We ran PBE on an atomically thin sheet of InGaSSe (+4.8% in-plane uniaxial strain perpendicular to the shortest lattice vector, other dimensions fixed) (remark: doubtful) and found that its ionization potential is 6.11 eV.
We ran rVV10 on SnF2Br2 (#65) (remark: doubtful) and found that its hole mass (harmonic mean over directions) is 3.626 m_e.
When SnPtS2Se2 (Pm) (at 8 GPa) is calculated with PBE+D3(BJ), the lattice constant a is 4.796 Å, the lattice constant b is 3.683 Å, the lattice constant c is 6.345 Å, the density is 7.940 g/cm³, the mean distance to the nearest neighbour is 2.455 Å and the shortest distance from S to its first shell of neighbours is 2.407 Å.
We ran revTPSS on YSiGeNbO8 (#119) and found that its mean electron mass is 2.39 electron masses.